Computed values

Compound & Space group & Case & Functional & Remark & Result \\
\hline
amorphous In-Ga-Zn oxide (In:Ga:Zn = 5:1:6) & - & O atom (neighbours In at 2.02 Å (which has 5 O), In at 2.08 Å (5 O), In at 2.17 Å (6 O), In at 2.58 Å (6 O)), defect-free, quenched sample 6, 1 eV broadening, energy scale calibrated to ZnO's measured peak & r²SCAN with a full core hole & not checked against measurements; a learned potential made the glass & O K-edge absorption cross section at the 1st of 2 peaks 0.85 Mb; maximum cross-section σ_max of O K-edge absorption peak 2 of 2 0.84 Mb \\
missing Si atom close to the HfSiO₄/Si(001) heterointerface & - & 0.4 Å into the Si from interface 1, the upper (001) face of Si against HfSiO4, at a site bonded to 2 O + 2 Si & TASK & one site in one model; a metastable level in HSE06; includes a wider rearrangement of the stack; not converged with the cell's size; the same calculation in HSE06 missed its lab check & E(-1/-2) − EV, with EV of Si 0.72 eV \\
surface-hydroxylated (0001) α-Al₂O₃ (areal density of bridging OH = 15.3 nm⁻²) & - & surface O atom (bonded to 2 Al, and to Al of the adsorbate; accepting an H bond from O; level with the adsorbate-free surface's top heavy atom) beside the adsorbed product of the step O-AlMe2* + O → O-AlMe(CH2)* + OH (earlier: AlMe3 monomer binds at O-H and loses Me as CH4), coverage 0.73 per nm² & r²SCAN on r²SCAN+rVV10 geometries & the product may have lower forms & O Bader charge (ground state) -1.65 e; O Bader charge (core-hole state, incl. hole charge) -0.93 e \\
amorphous Si2N2O with 1.7 NH2, 3.4 OH and 3.4 NH per nm² & - & surface N atom (bonded to 2 H and Si, and to C of the adsorbate; donating an H bond to N; 0.6 Å below the adsorbate-free surface's top heavy atom) beside intact adsorbed acetone, coverage 0.85 per nm² & PBEsol ΔSCF on r²SCAN+rVV10 geometries & its lab check passed, but had no case like this; one small patch, and a learned potential made the glass; the surface is metastable, as it has a lower form & N 1s BE (vs. E_vac of the adsorbate-free surface, one-point calibration to experiment) 404.75 eV; N 1s core-level shift with respect to the substrate line 2.46 eV \\
NO adsorbed on Rh(100) & - & - & optB88-vdW//rev-vdW-DF2 & the same calculation in rev-vdW-DF2 missed its lab check & adsorption energy (negative values indicate binding) -2.69 eV; formation energy relative to NH₃(g), H₂O(g) and H₂(g) 1.41 eV \\
cubic yttrium oxide & - & complex formed by a hydrogen interstitial defect and a hydrogen interstitial defect, charge -1, spin 1/2, about C3 symmetry & HSE06 hybrid DFT & this charge is never the stable one & combined contribution of all hydrogen atoms to the net spin magnetisation 0.63 electrons; combined contribution of all oxygen atoms to the net spin magnetisation 0.37 electrons; combined contribution of all yttrium atoms to the net spin magnetisation 0.00 electrons \\
amorphous oxide with a metal composition of In:Ga:Zn = 1:1:2 & - & O atom (bonded to 1 In, 1 Ga and 2 Zn; 2.54 Å from the defect) at interstitial H (charge -1; as a hydroxyl; nearest metals Zn at 2.4 Å, In at 2.6 Å, In at 2.7 Å, Ga at 2.9 Å and Zn at 2.9 Å) & r2SCAN meta-GGA & such values missed their lab check; a learned potential made the glass; it may ionize in a larger cell; metals trap two of the electrons, and in HSE06 such forms are almost never as stable as charge +1; includes a lasting rearrangement of the glass & ¹⁷O quadrupole coupling C_Q (eQV_zz/h) 2.57 MHz; asymmetry parameter of the nuclear quadrupole interaction 0.78 \\
borophosphosilicate glass (Si₂₈B₆P₄O₇₅, B:P:Si = 3:2:14) & - & reaction P=O + H2 → P(H)-OH of one molecule with one P=O bond, at one 1.46 Å bond picked as typical, with the attacked P bonded to 4 O, and the double bond's O to 1 P & rev-vdW-DF2 on r²SCAN+rVV10 geometries & the same calculation in r2SCAN+rVV10 missed its lab check on reaction energies; the glass is a bond-switching model & overall reaction energy from the free gas molecule and guest-free glass to the product (negative if downhill) 0.63 eV \\
Ti3SiC2 & P63/mmc & Zr migration by the vacancy mechanism, on Si's site, paired with a vacancy of Si & r2SCAN meta-GGA & - & net Bader charge of the Zr atom in the transition state 0.15 e; μ(Zr) at the transition state 0 Bohr magnetons; defect relaxation volume in the saddle-point configuration 8.4 Å^3; d_min(Zr-Ti) at the TS 2.52 Å; d_min(Zr-Si) at the TS 2.65 Å; d_min(Zr-C) at the TS 3.26 Å \\
Hf(NMe2)4 adsorbed on a free monolayer of MoSe2 & - & coverage 0.66 per nm², intact & HSE06-D3//r²SCAN+rVV10 & not checked against measurements & E_ads (negative for stable adsorption) -1.10 eV \\
amorphous oxide with a metal composition of In:Ga:Zn = 3:2:1 & - & Ga atom (bonded to 4 O; 3.76 Å from the defect) at an O vacancy holding one H (charge -1; as H on metal; the missing O was bonded to 2 In and 2 Ga; nearest metals Ga at 1.6 Å, In at 2.1 Å, Ga at 2.2 Å, In at 2.8 Å and Zn at 3.4 Å) & LAK on r²SCAN geometries & such values missed their lab check; a learned potential made the glass; it may ionize in a larger cell; metals trap two of the electrons, and in HSE06 such forms are almost never as stable as charge +1 & gallium-71 quadrupolar coupling C_Q 16.4 MHz \\
anatase titanium dioxide & I4₁/amd & manganese substitutional on titanium, charge 0, spin 3/2, about D2d symmetry, nucleus: O with 1 Mn at 1.89 Å and 2 Ti at 1.94 to 1.95 Å, 1.89 Å from the atom with the most spin, mean of 2 alike & r²SCAN on HSE06 geometries & in a test radical the isotropic part was over 25% off the all-electron value & isotropic hyperfine parameter a for ¹⁷O -1.41 MHz; ¹⁷O dipolar hyperfine coupling T (A∥ = a_iso + 2T) 2.84 MHz \\
hexagonal lanthanum oxide & - & zinc substitutional on lanthanum, charge +1, spin 1, about Cs symmetry, nucleus: La with 7 O at 2.34 to 2.80 Å, 2.76 Å from the atom with the most spin, mean of 2 alike & HSE06 hybrid DFT & a lower, rearranged state exists; the isotropic part lacks core polarization & ¹³⁹La isotropic hyperfine coupling constant -7.47 MHz; axial component T of the ¹³⁹La A-tensor (A∥ = a_iso + 2T) 0.60 MHz \\
W_3 cluster on the clean RuAl(110) surface & - & unreacted with the surface & DFT (PBEsol) & the same calculation in r2SCAN+rVV10 missed its lab check & ΔE(upright or heaped − flat-lying) 2.38 eV \\
Al8Mo3 & C2/m & interstitial Mo, cell with β = 101° & RPBE & the same calculation in r2SCAN missed its lab check on diffusion in compounds; its lowest form is Mo on Al's site plus Al interstitial; a lower path may exist; the path runs obliquely to this direction & Em along c 0.85 eV; c-axis diffusion activation energy Q, E_f + Em, stoichiometric composition at 300 °C 5.84 eV; transition-state energy for migration along the c axis, referenced to the unreconstructed defect 0.59 eV \\
an adatom of F on free-standing monolayer GeSe (puckered) & - & - & rev-vdW-DF2 & its spin or shape changed in this method; such values missed their lab check & charge-state transition level (-/+) referenced to the VBM 0.07 eV; charge-state transition level (-/+) under the CBM 1.12 eV; defect level ε(+1/-1) with respect to the vacuum level -4.64 eV \\
As on Ga's site with added H near the interface of Al2O3 on As-terminated In0.5Ga0.5As(001) & - & 5.5 Å into the In0.5Ga0.5As from interface 1, the upper As-terminated (001) face of In0.5Ga0.5As against Al2O3 & r2SCAN meta-GGA & one site in one model; not checked against measurements & detachment energy of hydrogen as a free atom, with the charge state staying at 0 1.71 eV \\
initially bare TiN(100), then modified (N replaced by 3 F: 1.4 per nm²) & - & recoil ejection of TiF2 from the surface, kick along the outward normal to the group TiF2 as a whole with ligands that it shared with its neighbours, which has 4 Ti-N and 4 F-Ti bonds to the surface and whose Ti lies 1.79 Å below the highest atom, 0.71 nm² cell at 0 K, one trajectory after a recoil of 9.158 eV & r²SCAN molecular dynamics & - & upward displacement of the TiF₂ after 137.66 fs 3.51 Å; upward displacement of the TiF₂ after 171.34 fs 4.01 Å; upward displacement of the TiF₂ after 207.83 fs 4.51 Å \\
gaseous FeCpEt(CO)2 & - & name: dicarbonyl(cyclopentadienyl)(ethyl)iron & G0W0@ωB97X-D3(BJ)//ωB97X-D3(BJ) & not checked against measurements & binding energy of occupied level 7 counted down from the HOMO, degenerate levels counted once 11.9 eV; binding energy of occupied level 8 counted down from the HOMO, degenerate levels counted once 12.3 eV; binding energy of occupied level 9 counted down from the HOMO, degenerate levels counted once 13.4 eV; binding energy of occupied level 10 counted down from the HOMO, degenerate levels counted once 13.6 eV; binding energy of occupied level 11 counted down from the HOMO, degenerate levels counted once 14.1 eV; binding energy of occupied level 12 counted down from the HOMO, degenerate levels counted once 14.3 eV \\
an antiparallel bilayer of CdI2-type ZnCl2 on PtS2 in AbC BaC stacking & - & sites lettered from the bottom, anions in capitals, strained to a common lattice & HSE06 on r²SCAN+rVV10 geometries & not checked against measurements & valence band maximum with respect to the top-side vacuum level, at 0.50 of the Γ→K distance -6.935 eV; fraction of the VBM state localized on layer 1 from the bottom 99 %; fraction of the VBM state localized on layer 2 from the bottom 1 %; conduction band edge position Ec relative to the upper vacuum level, at 0.46 of the way from the zone center to M -4.254 eV; layer-resolved CBM weight (layer 1, numbered bottom to top) 99 %; layer-resolved CBM weight (layer 2, numbered bottom to top) 1 % \\
reaction Pt(CH3)2(cod)* → Pt(cyclo[CH2CH2CHCHCH2CHCHCH])(CH3)2* + H* on Pt(111) & - & cod: 1,5-cyclooctadiene & RPBE//rev-vdW-DF2 & it probably has a faster way to split; the reactant is unbound in this method, so this means little & forward activation barrier from the adsorbed reactant 0.45 eV \\
SiO₂(0001) (α-quartz) bearing 9.7 F nm⁻² & - & etch step (*O)2SiF2 + Cl2(g) → (*O)SiClF2 + *OCl (Cl2 breaking the Si-O back bond), 1.44 nm² cell & RPBE//r²SCAN+rVV10 & not checked against measurements & pre-reaction adsorption energy, negative for a bound state 0.14 eV; ΔE from the separated reactants to the product 2.60 eV; lowest reaction energy found among the sites, separated reactants to product 2.71 eV \\
bare Ta(110) & - & ordered monolayer of the alcohol C8H18O (R-OH → RO* + ½ H2, R = octyl), 5.21 molecules per nm², 2 per cell & r²SCAN+rVV10 on rev-vdW-DF2 geometries & not checked against measurements & energy change per molecule on reaction of the gas with the uncoated surface (negative if energy is released) -2.85 eV; surface work function prior to functionalisation 5.00 eV \\
wurtzite BeO & P63mc & vacancy of O, net spin 1 μB at charge -3 and 0 μB at charge -4, in a metastable form at charge -3 & HSE06 hybrid DFT & one charge is never the lowest (negative U); the same atoms are lower as another defect; an unsure charge correction; such values missed their lab check & Franck–Condon relaxation energy in charge state -3 after a vertical transition from charge state -4 1.91 eV; Franck–Condon relaxation energy in charge state -4 after a vertical transition from charge state -3 1.38 eV \\